DFT results

At the r2SCAN+rVV10 level, TlNbSe$_3$ in P2$_1$2$_1$2$_1$, No. 19 (temperature: 300) shows a κ$_L$ along c at 300 K (r2SCAN-BTE) of 0.35 W/(m·K).
At the r2SCAN, from the Fermi surface level, Pt5ZnAs in P4/mmm shows a mean plasma energy ħω_p of 4.27 eV.
According to optB86b-vdW, TiIn2 in P6/mmm has a volume per atom of 20.7 Å³ per atom.
According to DFT-r2SCAN, the AlGe$_2$Si$_2$As(01$\bar{1}$2) surface in P3m1, No. 156 (remark: may be polar) has a surface energy of 1.32 J/m².
According to phonons alone in r2SCAN, at 300 K, Sc$_2$ZrN$_3$ in I4/mmm, No. 139 has an electron mean free path λ at 300 K (r2SCAN, with any SOC correction) of 13.6 nm and an intrinsic (phonon-limited) resistivity ρ$_e$-ph at T = 300 K (r²SCAN plus SOC correction, if any) of 11.10 uOhm cm.
According to Boltzmann equation in r2SCAN, Be$_4$Pd$_2$Se$_5$S in P$\bar{4}$m2, No. 115 (temperature: 300) has a r2SCAN direction-averaged lattice thermal conductivity κ$_L$ at 300 K of 21.4 W/(m·K), a lowest principal lattice thermal conductivity at 300 K from the phonon Boltzmann equation with r2SCAN force constants of 7.60 W/(m·K), a r2SCAN Boltzmann-transport lattice thermal conductivity anisotropy (highest/lowest direction) at 300 K of 3.72, a r2SCAN BTE mode-averaged phonon linewidth normalized by frequency at 300 K of 0.38 % and a wave-like tunneling fraction of the lattice thermal conductivity at 300 K from the Boltzmann transport equation with r2SCAN of 0.54 %.
At the DFT-PBEsol level, CsCl-type CaPd in Pm-3m shows a phonon-limited resistivity along the most conductive direction at 300 K of 7.67 uOhm cm, an electrical resistivity anisotropy ratio (max/min) of 1.00, a ρ$_{ph}$(77 K) from Ziman's resistivity formula of 1.63 uOhm cm, a temperature coefficient of resistivity (TCR) due to electron-phonon scattering at 300 K of 0.345 % per K, an electron momentum relaxation time at 300 K (Drude model) of 28.2 fs and a PBEsol plasma energy of 4.75 eV.
At the DFT-r2SCAN level, Al$_2$SiO$_5$ in I4$_1$/amd, No. 141 (temperature: 600) shows a maximum directional lattice thermal conductivity at 600 K from the Boltzmann transport equation with r2SCAN of 11.06 W/(m·K), a mean κ$_{lat}$ at 600 K with no phonon–isotope scattering (r2SCAN phonon BTE) of 8.95 W/(m·K), a four-phonon (4ph) share of scattering among the phonons responsible for heat transport at 600 K from the Peierls–Boltzmann equation in r2SCAN of 13.3 %, a phonon mean free path at 50% cumulative lattice thermal conductivity at 600 K (BTE, r2SCAN) of 10.3 nm, a r2SCAN phonon thermal conductivity in the a direction at 600 K from Boltzmann transport theory of 11.06 W/(m·K) and a b-axis κ$_l$ at T = 600 K obtained by solving the BTE with the r²SCAN functional of 11.06 W/(m·K).
At the DFT-r2SCAN level, W$_3$FeB$_3$ in Cmcm, No. 63 shows a total magnetic moment per atom of 0.22 Bohr magnetons per atom.
At the r2SCAN+rVV10 level, BaW$_6$Te$_6$ in P$\bar{6}$, No. 174 (remark: with spin-orbit coupling) shows an E$_{hull}$ (compound itself excluded from the hull) of 57 meV atom⁻¹.
According to DFT-r2SCAN, Hf$_3$SiC$_4$ in R3m, No. 160 has a heat of formation of -0.61 eV/atom.
At the r2SCAN+rVV10 level, Ag2Mg2CdTe4 in P-3m1 shows a modulus of elasticity in shear of 17 GPa and a modulus of elasticity in tension of 46 GPa.